Simulation summary

| Crystal | Space group | Theory | Result |
|---|---|---|---|
| Li3MgSbO5 | P-1 | DFT (r2SCAN) | magnetization M 0.00 μ_B/atom |
| Mg2AgB3 | P-3m1 | isotropic Eliashberg theory in r²SCAN | isotropic Eliashberg T$_{c}$ (r2SCAN) 3.4 K |